DFT results

Calculations on intermetallic Pt2CuIn (#123) with PET-OMat-S (machine-learned potential) (remark: without LO-TO splitting) yield a highest zone-center phonon frequency of 186 cm-1.

Calculations on the indium aluminum arsenide In3AlAs4 (#38) (keeping the In3AlP4 lattice) with HSE06 yield a calculated band gap of 1.5 eV.

With r2SCAN, we obtain for In2GaAlSb3As (#1) a mean electron effective mass of 0.04 m_e.

Calculations on Cu2ZnSnSe3Te (#8) (+1.2% isotropic strain within the (001) plane) with PBEsol (remark: without LO-TO splitting) yield a highest zone-center phonon frequency of 212 cm-1.

Calculations on intermetallic TiRhCo2 (#123) with r2SCAN yield a density of states within about 0.4 eV of the Fermi level of 1.121 states/eV per atom.

Calculations on SrAgZnGa (R3m) with MACE-MPA-0 (machine-learned potential) yield a bulk modulus of 39 GPa.

Calculations on Cd3Al2O6 (I4/mmm) (at 6 GPa) with BLYP yield a volume of 12 Å³/atom.

With HSE06+BSE, we obtain for the lanthanum lutetium tantalum oxide LaLuTa2O8 (#5) (remark: doubtful) a binding energy of the lowest direct exciton of 0.921 eV, an energy of the lowest bright exciton of 5.368 eV and a refractive index at 589 nm with excitons of 2.177.